DFT results

[DFT-r2SCAN] HfS2 (Fd-3m), (001) surface, 12.8 Å film: conduction band minimum below the vacuum level = 5.10 eV
[PET-MAD-S 1.6 (machine-learned potential)] Rb2AgBr3Cl (Amm2, no. 38), neutral chlorine vacancy (V_Cl), 28-atom cell, from the pure elements: E_f = 1.24 eV
[DFT-PBEsol] InGaAsSb (Pmn21, no. 31), neutral antimony on the arsenic site (Sb_As), 32-atom cell: theoretical energy separation between the highest filled and lowest empty states = 0.000 eV
[DFT (LDA)] ScS (P63/mmc), (11-20) surface, 5.4 Å film: D(E) averaged from about 0.4 eV below to about 0.4 eV above EF = 0.632 states/eV per atom
[OFR2] Ba2Pt3PdZn4 (P-4m2, no. 115), neutral zinc on the platinum site (Zn_Pt) (4-fold site), 30-atom cell, from the pure elements (remark: doubtful: it includes the strain energy of another functional's geometry): E_f = 1.16 eV
[DFT-HSE06] Ta3NbV (C2/m, no. 12), (1 0 0) surface plane, 13.2 Å film: theoretical band-gap energy = 0.00 eV
[PET-OMat-S (machine-learned potential)] Pd2Si (Fm-3m, no. 225), (1 1 0) surface plane, 12.0 Å film: surface formation energy = 1.12 J/m²
[DFT-PBEsol] Y3Cu8Ga (Cm, no. 8), substitutional scandium on the yttrium site (Sc_Y) (next to 12 Cu, 1 Ga and 3 Y), 1 in 9: substitutional energy = -0.03 eV
[HSE06+D3(BJ)] UO2F2 (R-3m, no. 166): theoretical maximum bandgap in the neighbourhood of the Fermi energy = 5.105 eV, theoretical energy separation between the highest filled and lowest empty states = 5.105 eV
[DFT-HSE06] YAlCO (P63mc, no. 186): theoretical min. direct gap = 3.135 eV, hole effective mass (harmonic mean over directions) = 0.597 m₀
[vdW-DF-cx] ZrNbCN (Pmm2, no. 25): D(E) averaged from about 0.4 eV below to about 0.4 eV above EF = 0.336 states/eV per atom
[HSE12s] Hf4SiN2 (Cmcm), In substituting for Si, 1 in 4: D(E) averaged from about 0.4 eV below to about 0.4 eV above EF = 0.324 states/eV per atom
[PBEsol+DMFT] TiInNi2O6 (R3, no. 146): max. long-lived d moment (PM state) = 1.405 Bohr magnetons, maximum instantaneous local moment of a d shell = 1.692 Bohr magnetons, quasiparticle mass enhancement = 5.323
[HSE06+D3(BJ)] Pt2SSeTe2 (P-3m1, no. 164), substitutional bromine on the sulfur site (Br_S), 1 in 6: D(E) averaged from about 0.4 eV below to about 0.4 eV above EF = 0.277 states/eV per atom
[DFT-r2SCAN] rhombohedral La2CoMnO6: unit-cell edge length a = 5.519 Å, lattice parameter c = 13.19 Å
[EAM (force field)] Au5Cu (Amm2, no. 38), (0 1 0) surface plane, 8.5 Å film: surface formation energy = 1.19 J/m²
[HSE06+D3] CaMgP2Se6 (R3): theoretical band-gap energy = 3.16 eV
[DFT-HSE06] YScTa2Ir4Sb4 (Pm, no. 6): ΔHf = -1.01 eV atom⁻¹
[DFT-r2SCAN] IrCuO4 (I41md, no. 109): D(E) averaged from about 0.4 eV below to about 0.4 eV above EF = 0.557 states/eV per atom
[EAM (force field)] FePd3Pt (Cm, no. 8): bulk modulus B = 219 GPa
[PET-OMat-S (machine-learned potential)] Ag2GeS2Se (Cmc21, no. 36): lowest Γ-point phonon frequency excluding acoustic modes (imaginary reported as negative) = 28.63 cm^-1
[optB88-vdW] Nb3Ru (Immm, no. 71), (0 1 0) surface plane, 9.0 Å film: D(E) averaged from about 0.2 eV below to about 0.2 eV above EF = 0.887 states/eV per atom
[DFT-r2SCAN] Y5Sc4In4 (P-1), Hf substituting for Sc, 1 in 8: D(E) averaged from about 0.4 eV below to about 0.4 eV above EF = 0.929 states/eV per atom
[DFT-r2SCAN] MgAu7Al2 (I4/mmm), (110) surface, 8.5 Å film: average nearest-neighbour interatomic distance = 2.626 Å, distance between the top and bottom atomic planes of the slab = 6.606 Å, shortest interatomic distance = 2.554 Å
[r2SCAN+D3(BJ)] Pt8Te3Se5 (Cm, no. 8): average nearest-neighbor distance around Te (CN = 3) = 2.577 Å, average nearest-neighbor distance around Se (CN = 3) = 2.451 Å
[DFT-HSE06] Pb6Sn2Se3Te5 (Amm2, no. 38), neutral interstitial lead (Pb_i), 32-atom cell, from the pure elements (remark: doubtful: it includes the strain energy of another functional's geometry): E_f = 2.36 eV
[DFT-HSE06] MgRuO3 (P6322, no. 182): theoretical band-gap energy = 0.00 eV
[optPBE-vdW] La3RhAl3Sn2 (P-62m, no. 189), (10-10) surface plane, 6.4 Å film: D(E) averaged from about 0.2 eV below to about 0.2 eV above EF = 0.866 states/eV per atom
[M05] Pb7SeTe6 (I4/mmm, no. 139): theoretical maximum bandgap in the neighbourhood of the Fermi energy = 1.590 eV, theoretical energy separation between the highest filled and lowest empty states = 1.590 eV
[AM05] PdNi3GeSi (P3m1): D(E) averaged from about 0.2 eV below to about 0.2 eV above EF = 0.569 states/eV per atom
[DFT-r2SCAN] Ni4ZnO5 (Immm, no. 71), (0 0 1) surface plane, 21.9 Å film (remark: not the ground state): IP = 4.42 eV
[DFT-PBEsol] MgScCu2Ga2 (P-3m1, no. 164), neutral gallium on the scandium site (Ga_Sc), 36-atom cell, from the pure elements: E_f = 2.05 eV